Task: estimate the PBEsol result for a Cu atom occupying a Ge lattice site (site 2 of 3) in La2Pd3ZnGe4 (#21) (1-in-12 replacement).
Answer: substitution energy 1.01 eV